First-principles data

Task: estimate the r²SCAN + SOC result for electron transport in Ba$_2$AgSbO$_6$ [I4/m, No. 87] (remark: The undoped crystal's own electrons and holes change the coefficient by 10 μV/K or more up to 10¹⁸ per cm³ at 600 K and up to 10¹⁹ at 900 K, and the second set's often at heavier doping and lower temperature too. Those values hang on the gap, and on giving electrons and holes the same relaxation time. r2SCAN usually makes a gap too narrow. HSE06 gives these bands a gap of 1.86 eV).
Answer: Seebeck coefficient at 600 K (doping 1e+18 per cm³) -789 μV/K, Seebeck coefficient at 600 K (doping 1e+19 per cm³) -623 μV/K, Seebeck coefficient at 600 K (doping 1e+20 per cm³) -425 μV/K and Seebeck coefficient at 600 K (doping 1e+21 per cm³) -224 μV/K